DFT results

Within r2SCAN+D4, NHCl4 (P-1, triclinic) is found to have a formation energy of 0.01 eV atom⁻¹.
BaMnOS (Cmcm, orthorhombic) was studied in r2SCAN+rVV10, where its calculated band gap Eg equals 1.91 eV.
Within r2SCAN+U, dicalcium ferrite (Ca2Fe2O5) (Pmn2_1, orthorhombic) is found to have a magnetization M of 0.00 Bohr magnetons per atom.
Li3AlP2 (P4_2/mcm, tetragonal) was studied in HSE06, where its mean atomic volume equals 16.3 Å³ per atom.
Within r2SCAN, Tl2AgScI6 (Fm-3m, cubic) is found to have a mean atomic volume of 39.7 Å³ per atom.
V4Ir2CN (P-3m1, trigonal) was studied in r2SCAN, where its theoretical density equals 11.29 g/cm^3, its decomposition energy ΔEd (compound minus competing phases) equals 25 meV/atom, its atomisation energy per atom equals 6.45 eV atom⁻¹ and its DOS at the Fermi level equals 0.52 per eV per atom.
Sr2CdAs2 (Cmc21) was studied in PBE, where its formation energy equals -0.96 eV atom⁻¹.
Hf2MnIr (Cmcm, orthorhombic) (element: H) was studied in r2SCAN, where its average binding energy Eb of the hydrogen filling the structure equals 0.29 eV.